Computed values

amorphous SiO2 with a surface OH concentration of 4.1 × 10¹⁴ cm⁻², etch step (*O)SiF3 + HF(g) + HF(g) → *OH + HF(g) + SiF4(g) (HF breaking the last Si-O back bond, with a second HF as the proton's relay; once the site has reacted with 2 HF), starting geometry around one Si atom: Si-F bonds of 1.56, 1.57 and 1.57 Å, Si-O bond of 1.60 Å, in a cell of 1.45 nm² by ωB97M-V//r²SCAN+rVV10 with a CCSD(T) cluster correction (remark: r2SCAN+rVV10 missed its lab check on barriers; a better way to the gas may need less; a higher saddle may lie on the way; one patch of a glass that a learned potential made; one site of one small amorphous model; the surface is metastable, as it has a lower form) → overall activation barrier including product desorption (maximum energy increase from any state to a subsequent one) 1.12 eV
Si(111) whose outermost Si atoms each hold one H, reaction Si-H* + Hf(NEtMe)4 → Si-Hf(NEtMe)3* + HNEtMe (ligand exchange on a hydrogen-ended surface), 1.15 nm² supercell by HSE06-D3(BJ)//r²SCAN+rVV10 with a ωB97M-V cluster correction (remark: not checked against measurements) → effective energy barrier including the desorption step (largest climb from any state to any later state) 0.84 eV